Task: estimate the r2SCAN-D4//ωB97X-D3(BJ) result for the electron-induced dipolar dissociation of gaseous MoF2Cl2 into F⁻ and MoFCl2⁺ (remark: not checked against measurements).
Answer: thermochemical threshold energy at 0 K 10.42 eV

Task: estimate the PBE0-D3(BJ) result for gaseous Al(CH3)I2.
Answer: dipole moment 1.68 D, HOMO energy -7.62 eV, computed HOMO-LUMO gap 6.14 eV, zero-point energy 98.5 kJ/mol and standard entropy at 298 K 366 J/(mol K)

Q: What does r2SCAN-D4/SMD//B3LYP-D4 give for the aqueous oxidation of the Si-Si bond of Si(OH)-Si across the dimer of a nine-atom cage cut from Si(100) and capped with H (a cluster model of silicon) by H2O2 (3 further explicit waters, etchant at 1 mol/L, multistep oxidation) (remark: this method missed its lab check; the change with temperature is unreliable)?
A: The log10 of the Eyring rate per bond in s⁻¹ (80 °C, 1 mol/L of etchant) is 2.3.

Q: What does ωB97M-V/SMD//B3LYP-D4 give for H3O⁺-assisted cleavage of the Ga–O bond by HF in water for the Ga(OH)F(H2O)-OGa(OH)2(H2O) cluster model of Ga2O3 (3 further explicit waters, etchant at 1 mol/L, its parts already together, a path on which the metal first binds the new group) (remark: this method missed its lab check; the metal has fewer neighbors than in many solids, so may react far more easily than its film; the metal may hold too few waters; ωB97M-V's barriers on metals are below measured ones; forms with a further bridge, which can be much lower, were left out)?
A: The gas-phase electronic part of the Gibbs energy barrier at 25 °C is 138.5 kJ/mol, the continuum solvation part of the Gibbs energy barrier at 25 °C is -92.2 kJ/mol, the zero-point part of the Gibbs energy barrier at 25 °C is -4.0 kJ/mol, the thermal enthalpy part of the Gibbs energy barrier at 25 °C is -4.1 kJ/mol and the entropic (-TΔS) part of the Gibbs energy barrier at 25 °C is 8.9 kJ/mol.

Q: What does transition-state theory on HSE06-D3(BJ)//r2SCAN+rVV10 give for the reaction AlCH3(g) + NH2* → NH(AlH(CH3))* (insertion in a surface bond) at a surface Ga atom on otherwise H-terminated GaN(0001) (H on three top atoms in four, a neighbouring Ga bears H, 1.05 nm² cell) (remark: not checked against measurements; a higher saddle may lie on the way; the surface rearranged as it relaxed)?
A: The log10 of the rate constant of crossing the barrier in s⁻¹ (from the adsorbed state, 700 °C) is 2.5, the log10 of the rate constant of crossing the barrier in s⁻¹ (from the adsorbed state, 900 °C) is 4.3 and the log10 of the rate constant of crossing the barrier in s⁻¹ (from the adsorbed state, 1100 °C) is 5.5.

Task: estimate the HSE06-D3//r2SCAN+rVV10 result for WCl5 on β-Si3N4(0001) (6.0 F/nm², 6.0 NH/nm²) (coverage 0.67 per nm², intact) (remark: not checked against measurements).
Answer: adsorption energy (negative if bound) -0.78 eV

Q: What does transition-state theory with Eckart tunneling on r2SCAN-D4//ωB97X-D3(BJ) give for the gas-phase abstraction Rh(acac)(cod) + OH → Rh(cyclo[CH2CH2CHCHCH2CHCHCH])(acac) + H2O (acac: acetylacetonate, cod: 1,5-cyclooctadiene) (remark: not checked against measurements; overstated, as the saddle lies below the reactants)?
A: The log10 of the rate constant in cm³ molecule⁻¹ s⁻¹ (100 °C, high-pressure limit) is -9.3, the log10 of the rate constant in cm³ molecule⁻¹ s⁻¹ (200 °C, high-pressure limit) is -9.2, the log10 of the rate constant in cm³ molecule⁻¹ s⁻¹ (300 °C, high-pressure limit) is -9.3 and the log10 of the rate constant in cm³ molecule⁻¹ s⁻¹ (400 °C, high-pressure limit) is -9.6.

Q: What does PW6B95-D3(BJ)//ωB97X-D3(BJ) give for the reactant-complex minimum on the gas-phase potential energy surface for Al(CH3)3 + cyclo[OSiH2OSiH2OSiH2] → Al(OSiH2OSiH2OSiH2CH3)(CH3)2 (singlet; second reactant: a molecular model of a siloxane ring of three Si; surface modeled: silica) (remark: not checked against measurements)?
A: The enthalpy at 298 K relative to the separated reactants is -60.9 kJ/mol.